DFT results

With r2SCAN + T-matrix, we obtain for Ta on In's site in ZnInGaO4 (space group R3m) (ordered model, charge +2) (remark: not checked against measurements; the defect's scattering is probably a little low; a weak resonance can come from the cell's size; the real, disordered material conducts heat much less well) a resonant phonon-scattering frequency of 1.9 THz.